Computed values

At the DFT-r2SCAN level, NbVInC (space group P-3m1) shows a density of states within about 0.4 eV of the Fermi energy of 0.556 states/eV per atom.
At the SG4 level, a neutral Al-on-Ni antisite (Al_Ni) in Ni2ZnAl2 (space group P4/mbm) (30-atom cell) shows a density of states within about 0.4 eV of the Fermi energy of 0.260 states/eV per atom.
At the DFT-PBEsol level, a neutral O interstitial (O_i) in Ba3ScTa2O9 (space group P-3m1) (30-atom cell) shows a density of states within about 0.4 eV of the Fermi energy of 0.000 states/eV per atom.
According to DFT-r2SCAN, a neutral O monovacancy (V_O) in BaIr2O6 (space group P-31m) (27-atom cell) has a density of states within about 0.4 eV of the Fermi energy of 0.508 states/eV per atom.
At the DFT-HSE06 level, a Sn atom occupying a Rh lattice site (Sn_Rh) in PuRh3 (space group Pm-3m) (1 in 24) shows a density of states within about 0.4 eV of the Fermi energy of 0.576 states/eV per atom, a spin polarisation near the Fermi level of 3.61 %, a total spin magnetic moment of the cell of 26.91 μB and a maximum local spin moment of 4.146 μB.
According to HISS, Ti substituting for Ta (site 1 of 4) in Ta5Nb2MoC8 (space group C2/m) (1 in 10) has a density of states within about 0.4 eV of the Fermi energy of 0.258 states/eV per atom.
At the r²SCAN+SOC level, MoPt7 (space group I4/mmm) shows a density of states within about 0.4 eV of the Fermi energy of 1.038 states/eV per atom.
According to OFR2, a Ti atom occupying a Hf lattice site (Ti_Hf) (site 3 of 3) in Hf5In (space group P4/mmm) (1 in 20) has a density of states within about 0.4 eV of the Fermi energy of 1.071 states/eV per atom.